Simulation summary

Q: What does r2SCAN give for an In atom (neighbours O at 2.05, 2.10, 2.14, 2.25 and 2.29 Å; H at 1.97 Å; nearest metal Ga at 2.96 Å; 1.97 Å from the defect) at an O vacancy holding two H (charge 0; as two H on metals; the missing O was bonded to 3 In and 1 Zn; nearest metals Zn at 1.9 Å, In at 2.2 Å, In at 2.2 Å, In at 2.3 Å and Ga at 3.1 Å) in InGaZnO$_4$ (amorphous, quench rate = 3 K/ps) (remark: such values missed their lab check, which had only other elements; a learned potential made the glass)?
A: The ¹¹⁵In quadrupole coupling C_Q (eQV_zz/h) is -155 MHz and the EFG asymmetry parameter η is 0.31.